Simulation summary

crystal; symmetry; case; method; remark; surface formation energy [J/m^2]
CaLaPt4In2; P-6m2; (11-20) surface, 9.2 Å film; HSE06 hybrid DFT; doubtful: it includes the strain energy of another functional's geometry; 1.1
MoV₃; Cmcm; (110) surface plane, t_film = 4.9 Å; rev-vdW-DF2; doubtful: it includes the strain energy of another functional's geometry; 3.0
WCu4Al3; P4/mmm; (110) surface, 9.7 Å film; SOGGA; doubtful: it includes the strain energy of another functional's geometry; 1.6
SnGa₈; I4/mmm; (101) surface plane, t_film = 8.0 Å; rVV10; doubtful: it includes the strain energy of another functional's geometry; 0.5